Within r2SCAN, tetragonal ordered Mg₀.₅Hg₀.₅S₂C₂N₂ (space group I4̄, #82) is found to have a mass density of 2.66 g cm⁻³ and an energy of cohesion of 4.61 eV atom⁻¹.
monoclinic W₂O₃(BO₃)₂ (space group Pc, #7) was studied in r2SCAN, where its mass density equals 4.64 g cm⁻³ and its energy of cohesion equals 6.51 eV atom⁻¹.